Calculations on tetragonal Nb5 S2 (I4/mmm) with r2SCAN+rVV10 yield a density of 7.32 g/cm³, an energy above competing phases of 48 meV/atom, a cohesive energy of 6.39 eV/atom and a states at Fermi level of 0.68 per eV per atom.
Calculations on orthorhombic Sb1 Ti3 (Cmme) with r2SCAN yield a density of 6.14 g/cm³, a cohesive energy of 4.54 eV/atom and a states at Fermi level of 0.633 per eV per atom.
As measured, Bi2Te3 (R-3m) has a density of 7.7 g/cm³ (300 K). With r2SCAN+D4, we obtain for Bi2Te3 (C2/m) a density of 7.41 g/cm³ and an energy above competing phases of 24 meV/atom.
With r2SCAN, we obtain for monoclinic Hf2 O5 Pb1 (P2₁/c) a density of 9.69 g/cm³, an energy above competing phases of 33 meV/atom and a cohesive energy of 6.85 eV/atom.
Calculations on monoclinic ordered MgHf₀.₂₅Ti₀.₇₅N₂ (C2/m) with r2SCAN+rVV10 yield a density of 5.47 g/cm³, an energy above competing phases of 20 meV/atom and a cohesive energy of 5.83 eV/atom.
Calculations on MgCuZn (Imma) with r2SCAN yield a density of 5.72 g/cm³, an energy above competing phases of -19 meV/atom, a cohesive energy of 2.57 eV/atom and a states at Fermi level of 0.23 per eV per atom.
Calculations on CuGa15As15I (Cm) with r2SCANh yield a density of 5.33 g/cm³ and an energy above competing phases of 54 meV/atom.
Calculations on rhombohedral Cr3 Mn1 Na3 S8 (R3̄m) with r2SCAN yield a density of 3.17 g/cm³, an energy above competing phases of -5 meV/atom and a cohesive energy of 3.88 eV/atom.